First-principles data

| compound | symmetry | system | method | remark | result |
|---|---|---|---|---|---|
| alpha-tin | Fd-3m | Pd_Sn, 1 in 32 | TM | - | DOS within ~0.4 eV of E_F 0.257 states/eV per atom |
| tetragonal intermetallic Au3Ag2 | I4/mmm | - | rMS-RPBEl | - | DOS within ~0.4 eV of E_F 0.247 states/eV per atom |
| orthorhombic Al6RhNi2Co2Ru | Pmm2 | - | HISS | - | DOS within ~0.4 eV of E_F 0.202 states/eV per atom; spin polarisation in the vicinity of the Fermi level 12.52 %; largest local magnetic moment (spin contribution) 1.431 Bohr magnetons |
| trigonal Hf4TaSe10 (hafnium tantalum selenide) | P-3m1 | As_Se (site 1 of 5), 1 in 40 | optB88-vdW | - | DOS within ~0.4 eV of E_F 0.238 states/eV per atom |
| trigonal SrSiV2O8 | P-3 | - | HSE06 | - | atomic volume 13 Å^3/atom |
| monoclinic KMgAgS2 (potassium magnesium silver sulfide) | P2/c | - | r²SCAN | - | a 7.181 angstrom; b-axis length 5.926 angstrom; unit-cell parameter c 6.268 angstrom |
| cubic Cs4HF3 | Pm-3m | V_Cs^0 (next to 6 F), 32-atom cell | r²SCAN | - | mean radial displacement of the defect's first coordination shell (positive outward) 0.167 angstrom; largest displacement of a host atom 0.167 angstrom |
| tetragonal intermetallic BaPd3Ga4 | P4/mmm | Zn_Ga, 1 in 16 | GGA-PBEsol | - | DOS within ~0.4 eV of E_F 0.456 states/eV per atom |
| IrN2 | P21/c | Sr substituting for Ir, 1 in 12 | HSE06 | doubtful: it includes the strain energy of another functional's geometry | energy of substitution 2.8 eV |
| intermetallic TaPd3 | - | (10-10) thin film, about 14 Å thick ({10-10} on the underlying hexagonal axes), with Au for the outermost Pd | r²SCAN | - | work function φ 4.9 eV |
| orthorhombic Ca3SiO | Imma | Sc_Ca (11-fold site), 16.7% Sc | r²SCAN | - | a 6.570 angstrom; b-axis length 9.018 angstrom; unit-cell parameter c 6.711 angstrom; average of the 2 shortest interatomic distances from the doping site 2.150 angstrom; ΔV/V (per-atom volumes) -4.138 % |
| monoclinic ordered AlP0.375As0.25Sb0.375 | Cm | Se_As (site 1 of 2), 1 in 4 | r²SCAN | - | a 26.68 angstrom; b-axis length 4.109 angstrom; unit-cell parameter c 7.109 angstrom; average of the 4 shortest interatomic distances from the doping site 2.574 angstrom; ΔV/V (per-atom volumes) 0.051 % |
| orthorhombic ZrPtSi2 (zirconium platinum silicide) | Cmcm | (001)-oriented surface, 7.8 Å film | r2SCAN+SOC | - | work function φ 4.5 eV |
| rhombohedral lithium hexafluoroplumbate (Li2PbF6) | R3 | Mg_Li (site 1 of 2), 1 in 8 | HSE06 | doubtful: the run may have ended in a false, metastable or unconverged electronic or spin state | calculated widest band gap in the vicinity of the Fermi level 4.698 eV |
| orthorhombic Zr3RuO (zirconium ruthenium oxide) | Cmcm | - | r²SCAN | - | θ_D from the mean sound velocity 390.6 K |
| monoclinic Na2IrO4 (sodium iridium oxide) | C2/m | (001)-oriented surface, 10.4 Å film | vdW-DF-cx | - | work function φ 4.2 eV |
| orthorhombic CdZn2PbSSe3 | Pmm2 | - | GGA-PBEsol | doubtful | average electron effective mass 0.61 m₀ |
| triclinic intermetallic Fe2Pd2Ni3Pt3 | P1 | - | LDA | - | calculated band gap 0.0 eV |
| monoclinic intermetallic AuAg5Zn6 | C2/m | (100)-oriented surface, 13.5 Å film | PET-MAD-S 1.6 (machine-learned potential) | doubtful | γ_surf 0.9 J m⁻² |
| hexagonal AlZr4C2Sb | P-6m2 | V_Sb^0, 32-atom cell, from the pure elements | LAK | doubtful: it includes the strain energy of another functional's geometry | formation energy E_f 1.5 eV |
| orthorhombic intermetallic TaPt2Pd | Pmmn | Zr_Ta, 1 in 8 | GGA-PBEsol | - | DOS within ~0.4 eV of E_F 0.467 states/eV per atom |
| PdPtPTe3 | C2/m | - | r²SCAN | - | atomic volume 24 Å^3/atom |
| trigonal ordered LiTaSe1.5S0.5 | P3m1 | P_Se (site 3 of 3), 1 in 12 | HSE06 | doubtful: the cell isn't fully relaxed | energy of substitution 0.9 eV |
| CaMgSc4O8 | R3m | Bi substituting for Ca, 1 in 4 | HLE17 | - | calculated widest band gap in the vicinity of the Fermi level 3.260 eV; calculated HOMO-LUMO gap 0.000 eV |
| monoclinic Zr2Ti2C3 (zirconium titanium carbide) | C2/m | (010)-oriented surface, 8.1 Å film | r²SCAN | - | γ_surf 3.1 J m⁻² |
| cubic Y3InN (yttrium indium nitride) | Pm-3m | - | HSE06 | - | calculated band gap 0.0 eV |
| orthorhombic intermetallic Mg6Ga5Al | Immm | - | r2SCAN+D3(BJ)+SOC | doubtful: it includes the strain energy of another functional's geometry | formation energy -0.1 eV/atom |
| orthorhombic TaWV2Se8 (tantalum tungsten vanadium selenide) | Imm2 | - | r2SCAN+D3(BJ) | - | a 3.361 angstrom; b-axis length 25.39 angstrom; unit-cell parameter c 5.823 angstrom |
| orthorhombic intermetallic MoW2Pt6Cu3 | Cmmm | - | r2SCAN+SOC | - | DOS within ~0.4 eV of E_F 0.494 states/eV per atom |
| cubic intermetallic Ti6IrPd | Pm-3 | Co_Ir, 1 in 4 | optB88-vdW | - | DOS within ~0.4 eV of E_F 1.415 states/eV per atom |
| monoclinic Ba2LaNbO6 (barium lanthanum niobium oxide) | C2/m | P_O (5-fold site), 1 in 24 | MACE-MPA-0+D3(BJ) (machine-learned potential) | - | energy of substitution 6.2 eV |
| tetragonal ordered PbS0.25Se0.75 | P4/mmm | - | GFN1-xTB (tight binding) | - | atomic volume 25 Å^3/atom |